DFT results

* α-cristobalite SiO2(101) slab bearing 4.9 single silanols (≡Si-OH) per square nanometer of surface, band of the bend of OH bonded to Hf and Si (one mode per cell) at the reacting site before the step O-HfBr3* + NH3 → O-HfBr2(NH2)* + HBr (earlier: HfBr4 binds at O-H and loses Br as HBr), 1.6 nm² cell: r2SCAN+rVV10 (remark: not checked against measurements) out-of-plane IR intensity per cell 100 km/mol
* clean Ge(001)-(2×1) surface, band of the antisymmetric C-H stretch of CH3 bonded to Si (2 modes per cell) at the reacting site after the step SiH3CH3(g) → SiH2CH3* + H* (at the two atoms of one dimer (bare Ge and bare Ge)), 2.6 nm² cell: rev-vdW-DF2 (remark: not checked against measurements; the product may have lower forms) out-of-plane IR intensity per cell 3.5 km/mol
* Co(0001) with no preadsorbed species, band of the antisymmetric Mo-Cl stretch of Cl bonded to Co and Mo (one mode per cell) at the reacting site after the step MoCl5 → MoCl4* + Cl*, 0.8 nm² cell: rev-vdW-DF2 (remark: not checked against measurements; the product may have lower forms) out-of-plane IR intensity per cell 0.7 km/mol
* amorphous InGaZnO4 with 6.9 OH/nm², band of the symmetric C-H stretch of CH3 bonded to Ga (2 modes per cell) at the reacting site before the step O-GaMe2* + H2O → O-GaMe(OH)* + CH4 (earlier: GaMe3 binds at O-H and loses Me as CH4), 1.2 nm² cell: r2SCAN+rVV10 (remark: not checked against measurements; one small patch, and a learned potential made the glass) out-of-plane IR intensity per cell 3.9 km/mol
* Ni(111) with no preadsorbed species, band of the Mo-Cl stretch of Cl bonded to Mo (one mode per cell) at the reacting site after the step MoO2Cl2 → MoO2Cl* + Cl*, 0.8 nm² cell: r2SCAN+rVV10 (remark: not checked against measurements; the product may have lower forms) out-of-plane IR intensity per cell 32 km/mol
* clean Si(001)-(2×1) surface, band of the bend of SiH bonded to B, C and two Si (the higher in wavenumber of 2 such; one mode per cell) at the reacting site after the step BH3(g) → BH2* + H* (at the two atoms of one dimer (bare Si and bare C)), 2.4 nm² cell: rev-vdW-DF2 (remark: not checked against measurements; the product may have lower forms) out-of-plane IR intensity per cell 0.1 km/mol
* β-Si3N4(0001) with 6.0 OH/nm² and 6.0 NH/nm², band of the bend of NH bonded to two Si (the higher in wavenumber of 2 such; 2 modes per cell) at the reacting site before the step O-H* + HfCl4 → O-HfCl3* + HCl, 1.5 nm² cell: rev-vdW-DF2 (remark: not checked against measurements) out-of-plane IR intensity per cell 30 km/mol
* (111)-oriented bixbyite Y2O3 with a hydroxylated surface (bridging OH: 3.1 nm⁻²), band of the O-H stretch of OH bonded to three Y (2 modes per cell) at the reacting site before the step O-H* + MoO2Cl2 → O-MoO2Cl* + HCl, 1.9 nm² cell: PBEsol (remark: not checked against measurements) out-of-plane IR intensity per cell 22 km/mol